the gas-phase reaction LaCp2(NiPr2) → LaCp2 + NiPr2 by a collision-limit estimate on CCSD(T)//PBE0-D3(BJ) (remark: not checked against measurements; a large T1 diagnostic) => upper bound on log10(k∞/s⁻¹) at 200 °C -19.9, upper bound on log10(k∞/s⁻¹) at 300 °C -13.0, upper bound on log10(k∞/s⁻¹) at 400 °C -8.1
gas-phase reaction SiMeCl3 → SiMeCl2 + Cl by a collision-limit estimate on CCSD(T)//PBE0-D3(BJ) (remark: not checked against measurements) => upper bound on log10(k∞/s⁻¹) at 200 °C -33.5, upper bound on log10(k∞/s⁻¹) at 300 °C -24.6, upper bound on log10(k∞/s⁻¹) at 400 °C -18.3
gas-phase reaction IrCl → Ir + Cl by a collision-limit estimate on ωB97M-V//PBE0-D3(BJ) (remark: not checked against measurements; spin-orbit coupling is treated only roughly) => upper bound on log10(k∞/s⁻¹) at 200 °C -22.2, upper bound on log10(k∞/s⁻¹) at 300 °C -15.7, upper bound on log10(k∞/s⁻¹) at 400 °C -11.1
gas-phase reaction Zr(MeCp)2Me(OMe) → Zr(MeCp)Me(OMe) + MeCp by a collision-limit estimate on PBE0-D3(BJ) (remark: not checked against measurements) => upper bound on log10(k∞/s⁻¹) at 200 °C -18.8, upper bound on log10(k∞/s⁻¹) at 300 °C -11.8, upper bound on log10(k∞/s⁻¹) at 400 °C -6.8
gas-phase reaction Hf(NEtMe)4 → Hf(NEtMe)3 + NEtMe by a collision-limit estimate on r2SCAN-D4//PBE0-D3(BJ) (remark: not checked against measurements) => upper bound on log10(k∞/s⁻¹) at 200 °C -19.5, upper bound on log10(k∞/s⁻¹) at 300 °C -12.5, upper bound on log10(k∞/s⁻¹) at 400 °C -7.6
gas-phase reaction SiF3(OEt) → SiF2(OEt) + F by a collision-limit estimate on ωB97M-V//PBE0-D3(BJ) (remark: not checked against measurements) => upper bound on log10(k∞/s⁻¹) at 200 °C -57.5, upper bound on log10(k∞/s⁻¹) at 300 °C -44.4, upper bound on log10(k∞/s⁻¹) at 400 °C -35.1
gas-phase reaction GaH → Ga + H by a collision-limit estimate on ωB97M-V//PBE0-D3(BJ) (remark: not checked against measurements) => upper bound on log10(k∞/s⁻¹) at 200 °C -15.2, upper bound on log10(k∞/s⁻¹) at 300 °C -9.9, upper bound on log10(k∞/s⁻¹) at 400 °C -6.2
gas-phase reaction SeMe(OH) → SeMe + OH by a collision-limit estimate on CCSD(T)//PBE0-D3(BJ) (remark: not checked against measurements) => upper bound on log10(k∞/s⁻¹) at 200 °C -12.0, upper bound on log10(k∞/s⁻¹) at 300 °C -6.9, upper bound on log10(k∞/s⁻¹) at 400 °C -3.4
gas-phase reaction AlH2(NEtMe) → AlH(NEtMe) + H by a collision-limit estimate on ωB97M-V//PBE0-D3(BJ) (remark: not checked against measurements) => upper bound on log10(k∞/s⁻¹) at 200 °C -24.2, upper bound on log10(k∞/s⁻¹) at 300 °C -17.1, upper bound on log10(k∞/s⁻¹) at 400 °C -12.2
the gas-phase reaction Ba(NEt2)2 → Ba(NEt2) + NEt2 by a collision-limit estimate on r2SCAN-D4//PBE0-D3(BJ) (remark: not checked against measurements) => upper bound on log10(k∞/s⁻¹) at 200 °C -8.1, upper bound on log10(k∞/s⁻¹) at 300 °C -3.2, upper bound on log10(k∞/s⁻¹) at 400 °C 0.2
gas-phase reaction In(OiPr) → In + OiPr by a collision-limit estimate on ωB97M(2)//PBE0-D3(BJ) (remark: not checked against measurements; spin-orbit coupling is treated only roughly) => upper bound on log10(k∞/s⁻¹) at 200 °C -22.2, upper bound on log10(k∞/s⁻¹) at 300 °C -15.5, upper bound on log10(k∞/s⁻¹) at 400 °C -10.8
gas-phase reaction [Y(iPr)3]2 → 2 Y(iPr)3 by a collision-limit estimate on PBE0-D3(BJ) (remark: not checked against measurements) => upper bound on log10(k∞/s⁻¹) at 200 °C -0.9, upper bound on log10(k∞/s⁻¹) at 300 °C 2.8, upper bound on log10(k∞/s⁻¹) at 400 °C 5.4
gas-phase reaction ZrCl3(NEtMe) → ZrCl3 + NEtMe by a collision-limit estimate on PBE0-D3(BJ) (remark: not checked against measurements) => upper bound on log10(k∞/s⁻¹) at 200 °C -21.2, upper bound on log10(k∞/s⁻¹) at 300 °C -14.2, upper bound on log10(k∞/s⁻¹) at 400 °C -9.2
gas-phase reaction SeH(OtBu) → SeH + OtBu by a collision-limit estimate on ωB97M(2)//PBE0-D3(BJ) (remark: not checked against measurements) => upper bound on log10(k∞/s⁻¹) at 200 °C -7.1, upper bound on log10(k∞/s⁻¹) at 300 °C -2.8, upper bound on log10(k∞/s⁻¹) at 400 °C 0.2
gas-phase reaction [InH2(OH)]2 → 2 InH2(OH) by a collision-limit estimate on PBE0-D3(BJ) (remark: not checked against measurements) => upper bound on log10(k∞/s⁻¹) at 200 °C -2.6, upper bound on log10(k∞/s⁻¹) at 300 °C 1.1, upper bound on log10(k∞/s⁻¹) at 400 °C 3.7
the gas-phase reaction Si(allyl)F3 → SiF3 + allyl by a collision-limit estimate on CCSD(T)//PBE0-D3(BJ) (remark: not checked against measurements; the program warned about an electronic state) => upper bound on log10(k∞/s⁻¹) at 200 °C -20.5, upper bound on log10(k∞/s⁻¹) at 300 °C -13.7, upper bound on log10(k∞/s⁻¹) at 400 °C -8.9
gas-phase reaction NCl2 → NCl + Cl by a collision-limit estimate on ωB97M(2)//PBE0-D3(BJ) (remark: not checked against measurements) => upper bound on log10(k∞/s⁻¹) at 200 °C -4.6, upper bound on log10(k∞/s⁻¹) at 300 °C -1.0, upper bound on log10(k∞/s⁻¹) at 400 °C 1.5
the gas-phase reaction [YH3]2 → 2 YH3 by a collision-limit estimate on PBE0-D3(BJ) (remark: not checked against measurements) => upper bound on log10(k∞/s⁻¹) at 200 °C -12.9, upper bound on log10(k∞/s⁻¹) at 300 °C -7.3, upper bound on log10(k∞/s⁻¹) at 400 °C -3.3
gas-phase reaction YCl3(NH2Me) → YCl3 + MeNH2 by a collision-limit estimate on ωB97M(2)//PBE0-D3(BJ) (remark: not checked against measurements) => upper bound on log10(k∞/s⁻¹) at 200 °C 0.3, upper bound on log10(k∞/s⁻¹) at 300 °C 3.4, upper bound on log10(k∞/s⁻¹) at 400 °C 5.5
gas-phase reaction Ga(acac) → Ga + acac, acac: acetylacetonato by a collision-limit estimate on CCSD(T)//PBE0-D3(BJ) (remark: not checked against measurements) => upper bound on log10(k∞/s⁻¹) at 200 °C -28.3, upper bound on log10(k∞/s⁻¹) at 300 °C -20.4, upper bound on log10(k∞/s⁻¹) at 400 °C -14.8
the gas-phase reaction TiMe(OMe)3 → Ti(OMe)3 + Me by a collision-limit estimate on ωB97M(2)//PBE0-D3(BJ) (remark: not checked against measurements) => upper bound on log10(k∞/s⁻¹) at 200 °C -6.7, upper bound on log10(k∞/s⁻¹) at 300 °C -2.0, upper bound on log10(k∞/s⁻¹) at 400 °C 1.2
the gas-phase reaction BCpCl2 → BCl2 + Cp by a collision-limit estimate on ωB97M-V//PBE0-D3(BJ) (remark: not checked against measurements) => upper bound on log10(k∞/s⁻¹) at 200 °C -20.7, upper bound on log10(k∞/s⁻¹) at 300 °C -13.7, upper bound on log10(k∞/s⁻¹) at 400 °C -8.8
the gas-phase reaction SnCl2(NCMe) → SnCl2 + MeCN, NCMe: acetonitrile by a collision-limit estimate on CCSD(T)//PBE0-D3(BJ) (remark: not checked against measurements) => upper bound on log10(k∞/s⁻¹) at 200 °C 10.7, upper bound on log10(k∞/s⁻¹) at 300 °C 11.8, upper bound on log10(k∞/s⁻¹) at 400 °C 12.5
the gas-phase reaction Os(PF3)4 → Os(PF3)3 + PF3 by a collision-limit estimate on r2SCAN-D4//PBE0-D3(BJ) (remark: not checked against measurements; a ground state's spin is unsure) => upper bound on log10(k∞/s⁻¹) at 200 °C -5.6, upper bound on log10(k∞/s⁻¹) at 300 °C -1.2, upper bound on log10(k∞/s⁻¹) at 400 °C 1.9
the gas-phase reaction Ta(NMe2)5 → Ta(NMe2)4 + NMe2 by a collision-limit estimate on PBE0-D3(BJ) (remark: not checked against measurements) => upper bound on log10(k∞/s⁻¹) at 200 °C -7.9, upper bound on log10(k∞/s⁻¹) at 300 °C -3.0, upper bound on log10(k∞/s⁻¹) at 400 °C 0.5
gas-phase reaction ZnHBr → ZnBr + H by a collision-limit estimate on PBE0-D3(BJ) (remark: not checked against measurements) => upper bound on log10(k∞/s⁻¹) at 200 °C -18.0, upper bound on log10(k∞/s⁻¹) at 300 °C -12.0, upper bound on log10(k∞/s⁻¹) at 400 °C -7.7
gas-phase reaction Zr(NH2)2(NMe2)2 → Zr(NH2)2(NMe2) + NMe2 by a collision-limit estimate on PBE0-D3(BJ) (remark: not checked against measurements) => upper bound on log10(k∞/s⁻¹) at 200 °C -18.9, upper bound on log10(k∞/s⁻¹) at 300 °C -12.2, upper bound on log10(k∞/s⁻¹) at 400 °C -7.6
gas-phase reaction SePhCl → SeCl + Ph by a collision-limit estimate on r2SCAN-D4//PBE0-D3(BJ) (remark: not checked against measurements) => upper bound on log10(k∞/s⁻¹) at 200 °C -13.2, upper bound on log10(k∞/s⁻¹) at 300 °C -7.7, upper bound on log10(k∞/s⁻¹) at 400 °C -3.8
gas-phase reaction LaCl3(OMe2) → LaCl3 + Me2O by a collision-limit estimate on CCSD(T)//PBE0-D3(BJ) (remark: not checked against measurements) => upper bound on log10(k∞/s⁻¹) at 200 °C 4.5, upper bound on log10(k∞/s⁻¹) at 300 °C 6.8, upper bound on log10(k∞/s⁻¹) at 400 °C 8.5
gas-phase reaction HfCl(OMe)3 → Hf(OMe)3 + Cl by a collision-limit estimate on ωB97M(2)//PBE0-D3(BJ) (remark: not checked against measurements) => upper bound on log10(k∞/s⁻¹) at 200 °C -38.2, upper bound on log10(k∞/s⁻¹) at 300 °C -28.2, upper bound on log10(k∞/s⁻¹) at 400 °C -21.2
gas-phase reaction GaCl2(StBu) → GaCl2 + StBu by a collision-limit estimate on ωB97M-V//PBE0-D3(BJ) (remark: not checked against measurements) => upper bound on log10(k∞/s⁻¹) at 200 °C -16.0, upper bound on log10(k∞/s⁻¹) at 300 °C -9.8, upper bound on log10(k∞/s⁻¹) at 400 °C -5.4
gas-phase reaction Nb(OtBu)5 → Nb(OtBu)4 + OtBu by a collision-limit estimate on ωB97M-V//PBE0-D3(BJ) (remark: not checked against measurements) => upper bound on log10(k∞/s⁻¹) at 200 °C -18.5, upper bound on log10(k∞/s⁻¹) at 300 °C -11.7, upper bound on log10(k∞/s⁻¹) at 400 °C -7.0